Computed values

formula & case & method & remark & layer-averaged cation Bader charge (cation layer 7) [e] & layer-averaged cation Bader charge (cation layer 8) [e] & layer-averaged cation Bader charge (cation layer 9) [e] & layer-averaged cation Bader charge (cation layer 10) [e] \\
\hline
a shorted capacitor of polar (Pca21) ZrO2 (001) between Ti-ended TiN(111) electrodes & 10 cation planes thick, rock-salt TiN strained to fit the film, abrupt single-domain model, polarization counted from cubic fluorite, planes counted from the interface that the polarization points away from & r²SCAN+rVV10 & not checked against measurements & 2.68 & 2.67 & 2.63 & 1.90 \\